Simulation summary

At the r²SCAN+rVV10 level, Mg,Mo-codoped polar orthorhombic ZrO2 (Pca2₁) with 6.25% Mg and 6.25% Mo on the cation sites (stress-free, one quasi-random Zr28Mg2Mo2O64 cell, single domain, axis 1 the long one and 3 along the polarization as counted from fluorite) (remark: not checked against measurements) shows a piezoelectric tensor element e33 of -1.95 C/m2, a piezoelectric tensor element e31 of -2.63 C/m2, a piezoelectric tensor element e32 of -2.20 C/m2, a piezoelectric tensor element e15 of -0.36 C/m2 and a piezoelectric tensor element e24 of 0.79 C/m2. At the hybrid DFT (HSE06) level, B4 Zn0.67Mg0.33O with 4.17% Se occupancy of the anion site (stress-free, one quasi-random Zn32Mg16O46Se2 cell, single domain) (remark: not checked against measurements) shows a piezoelectric tensor element e33 of 1.34 C/m2, a piezoelectric tensor element e31 of -0.56 C/m2, a piezoelectric tensor element e15 of -0.41 C/m2 and an effective e31 of a clamped film of -1.23 C/m2. According to DFT (r2SCAN), polar orthorhombic (Pca21) Hf0.25Zr0.75O2 with Si on 6.25% of the cation sites (stress-free, one quasi-random Zr23Hf7Si2O64 cell, single domain, axis 1 the long one and 3 along the polarization as counted from fluorite) (remark: not checked against measurements; a more distorted form of the stress-free polar phase is lower) has a piezoelectric tensor element e33 of -2.12 C/m2, a piezoelectric tensor element e31 of -2.55 C/m2, a piezoelectric tensor element e32 of -1.71 C/m2, a piezoelectric tensor element e15 of -0.53 C/m2 and a piezoelectric tensor element e24 of 0.88 C/m2. According to DFT (r2SCAN), polar o-HfO2 with 6.25% of the cations replaced by Lu and 1.56% of the O sites left vacant as compensation ((111) film at -2% biaxial strain, one quasi-random Hf30Lu2O63 cell, single domain, axis 1 the long one and 3 along the polarization as counted from fluorite) (remark: not checked against measurements) has a piezoelectric tensor element e33 of -1.35 C/m2, a piezoelectric tensor element e31 of -1.08 C/m2, a piezoelectric tensor element e32 of -1.36 C/m2, a piezoelectric tensor element e15 of -0.12 C/m2 and a piezoelectric tensor element e24 of 0.68 C/m2. According to r²SCAN+rVV10, wurtzite GaN with Li on 8.33% of the cation sites and Zr on 16.7% of the cation sites (stress-free, one quasi-random Ga36Zr8Li4N48 cell, single domain) (remark: not checked against measurements) has a piezoelectric tensor element e33 of 1.77 C/m2, a piezoelectric tensor element e31 of -0.43 C/m2, a piezoelectric tensor element e15 of -0.31 C/m2 and an effective e31 of a clamped film of -1.18 C/m2. At the DFT (LDA) level, wurtzite GaN alloyed with Fe at 4.17% of the cation sites (stress-free, one quasi-random Ga46Fe2N48 cell, single domain) (remark: not checked against measurements) shows a piezoelectric tensor element e33 of 0.80 C/m2, a piezoelectric tensor element e31 of -0.46 C/m2, a piezoelectric tensor element e15 of -0.30 C/m2 and an effective e31 of a clamped film of -0.67 C/m2. According to DFT (PBEsol), Pca21 HfO2 with S replacing 1.56% of the anions (stress-free, Hf32O63S cell, single domain, axis 1 the long one and 3 along the polarization as counted from fluorite) (remark: not checked against measurements) has a piezoelectric tensor element e33 of -1.42 C/m2, a piezoelectric tensor element e31 of -1.50 C/m2, a piezoelectric tensor element e32 of -1.42 C/m2, a piezoelectric tensor element e15 of -0.23 C/m2 and a piezoelectric tensor element e24 of 0.70 C/m2. At the DFT (LDA) level, polar orthorhombic (Pca21) ZrO2 with Y on 6.25% of the cation sites and W on 3.12% of the cation sites (stress-free, one quasi-random Zr29Y2WO64 cell, single domain, axis 1 the long one and 3 along the polarization as counted from fluorite) (remark: not checked against measurements) shows a piezoelectric tensor element e33 of -1.81 C/m2, a piezoelectric tensor element e31 of -1.31 C/m2, a piezoelectric tensor element e32 of -1.70 C/m2, a piezoelectric tensor element e15 of -0.17 C/m2 and a piezoelectric tensor element e24 of 0.79 C/m2. At the hybrid DFT (HSE06) level, polar o-ZrO2 with 6.25% of the cations replaced by Na and 4.69% of the O sites left vacant as compensation (stress-free, one quasi-random Zr30Na2O61 cell, single domain, axis 1 the long one and 3 along the polarization as counted from fluorite) (remark: not checked against measurements) shows a piezoelectric tensor element e33 of -0.55 C/m2, a piezoelectric tensor element e31 of -0.91 C/m2, a piezoelectric tensor element e32 of -1.36 C/m2, a piezoelectric tensor element e15 of -0.01 C/m2 and a piezoelectric tensor element e24 of 0.52 C/m2. At the DFT (r2SCAN) level, ZrO2:Ce in the polar orthorhombic phase at 12.5% cation substitution, the dopants filling adjacent (100) cation planes in turn (stress-free, Zr28Ce4O64 cell, single domain, axis 1 the long one and 3 along the polarization as counted from fluorite) (remark: not checked against measurements) shows a piezoelectric tensor element e33 of -1.85 C/m2, a piezoelectric tensor element e31 of -1.88 C/m2, a piezoelectric tensor element e32 of -2.06 C/m2, a piezoelectric tensor element e15 of -0.25 C/m2 and a piezoelectric tensor element e24 of 0.72 C/m2. According to hybrid DFT (HSE06), Si,Ce-codoped polar orthorhombic HfO2 (Pca2₁) with 3.12% Si and 3.12% Ce on the cation sites (stress-free, one quasi-random Hf30SiCeO64 cell, single domain, axis 1 the long one and 3 along the polarization as counted from fluorite) (remark: not checked against measurements) has a piezoelectric tensor element e33 of -1.44 C/m2, a piezoelectric tensor element e31 of -2.16 C/m2, a piezoelectric tensor element e32 of -1.28 C/m2, a piezoelectric tensor element e15 of -0.42 C/m2 and a piezoelectric tensor element e24 of 1.31 C/m2. According to DFT (r2SCAN), Al,V-codoped polar orthorhombic ZrO2 (Pca2₁) with 3.12% Al and 3.12% V on the cation sites (stress-free, one quasi-random Zr30AlVO64 cell, single domain, axis 1 the long one and 3 along the polarization as counted from fluorite) (remark: not checked against measurements) has a piezoelectric tensor element e33 of -1.74 C/m2, a piezoelectric tensor element e31 of -2.64 C/m2, a piezoelectric tensor element e32 of -2.07 C/m2, a piezoelectric tensor element e15 of -0.54 C/m2 and a piezoelectric tensor element e24 of 0.96 C/m2. At the DFT (LDA) level, Mg,Nb-codoped polar orthorhombic HfO2 (Pca2₁) with 3.12% Mg and 6.25% Nb on the cation sites (stress-free, one quasi-random Hf29Nb2MgO64 cell, single domain, axis 1 the long one and 3 along the polarization as counted from fluorite) (remark: not checked against measurements) shows a piezoelectric tensor element e33 of -1.48 C/m2, a piezoelectric tensor element e31 of -1.40 C/m2, a piezoelectric tensor element e32 of -1.40 C/m2, a piezoelectric tensor element e15 of -0.18 C/m2 and a piezoelectric tensor element e24 of 0.72 C/m2. At the DFT (r2SCAN) level, Mg-doped, O-deficient Pca2_1 ZrO2 with Mg on 3.12% of cation sites and O vacancies on 1.56% (charge-compensating) plus 1.56% (uncompensated) of the O sites (stress-free, one quasi-random Zr31MgO62 cell, single domain, axis 1 the long one and 3 along the polarization as counted from fluorite) (remark: not checked against measurements) shows a piezoelectric tensor element e33 of -1.46 C/m2, a piezoelectric tensor element e31 of -1.60 C/m2, a piezoelectric tensor element e32 of -1.70 C/m2, a piezoelectric tensor element e15 of -0.25 C/m2 and a piezoelectric tensor element e24 of 0.74 C/m2. According to DFT (PBEsol), polar orthorhombic (Pca21) ZrO2 with Ca on 6.25% of the cation sites and Mo on 6.25% of the cation sites (stress-free, one quasi-random Zr28Ca2Mo2O64 cell, single domain, axis 1 the long one and 3 along the polarization as counted from fluorite) (remark: not checked against measurements) has a piezoelectric tensor element e33 of -1.89 C/m2, a piezoelectric tensor element e31 of -2.30 C/m2, a piezoelectric tensor element e32 of -2.09 C/m2, a piezoelectric tensor element e15 of -0.30 C/m2 and a piezoelectric tensor element e24 of 0.86 C/m2. According to DFT (r2SCAN), polar orthorhombic (Pca21) Hf0.25Zr0.75O2 with Y on 6.25% of the cation sites and compensating vacancies on 1.56% of the O sites (stress-free, one quasi-random Zr23Hf7Y2O63 cell, single domain, axis 1 the long one and 3 along the polarization as counted from fluorite) (remark: not checked against measurements) has a piezoelectric tensor element e33 of -1.28 C/m2, a piezoelectric tensor element e31 of -1.54 C/m2, a piezoelectric tensor element e32 of -1.66 C/m2, a piezoelectric tensor element e15 of -0.24 C/m2 and a piezoelectric tensor element e24 of 0.66 C/m2. At the r²SCAN+rVV10 level, Mg,W-codoped polar orthorhombic Hf0.5Zr0.5O2 (Pca2₁) with 6.25% Mg and 6.25% W on the cation sites (stress-free, one quasi-random Hf14Zr14Mg2W2O64 cell, single domain, axis 1 the long one and 3 along the polarization as counted from fluorite) (remark: not checked against measurements) shows a piezoelectric tensor element e33 of -1.61 C/m2, a piezoelectric tensor element e31 of -2.14 C/m2, a piezoelectric tensor element e32 of -1.65 C/m2, a piezoelectric tensor element e15 of -0.34 C/m2 and a piezoelectric tensor element e24 of 0.67 C/m2.